DFT results

[DFT (PBEsol)] NaLiO2 in P-6m2, hexagonal (remark: doubtful: the cell and its end members may not have kept one structure): mixing energy relative to LiO and NaO in the P-6m2 structure = 176.3 meV per atom
[r2SCAN meta-GGA] Mg4Pt3AuSb4 in P-43m, cubic: crystal density = 8.947 g/cm3, mean NN distance = 2.728 angstrom, a-axis lattice constant = 6.330 angstrom, average distance from Pt to its 8 nearest neighbors = 2.727 angstrom, average distance from Au to its 8 nearest neighbors = 2.784 angstrom
[GAM] BaRaSe2 in Pmmn, 2 + 2 superlattice: average high-frequency dielectric constant = 4.913, directionally averaged long-wavelength refractive index = 2.217
[DFT (PBEsol)] Al2Ga2N3As in Cm, monoclinic: density of states N(E) averaged over approximately E_F ± 0.4 eV = 0.054 states/eV per atom, maximum zone-centre vibrational frequency of the computational cell = 606.4 1/cm, mixing energy relative to Ga4N3As and Al4N3As in the Cm structure = -29.53 meV per atom
[HSE12s] Ta2NbAsSb2 in Amm2, orthorhombic: calculated energy gap = 0.00 eV
[DFT (PBEsol)] InAlPAs in R3m, rhombohedral: modulus of rigidity (Hill average) = 35.16 GPa, VRH Young's modulus = 90.22 GPa, elastic stiffness constant C11 = 123.7 GPa, elastic stiffness constant C12 = 46.34 GPa, elastic stiffness constant C13 = 38.04 GPa
[optB88-vdW] V2B in I4/mcm: E_f = -0.53 eV atom⁻¹
[PBE0] InGaAlBAs4 in I-4, tetragonal, using the InGaAlBP4 cell parameters: calculated energy gap = 2.05 eV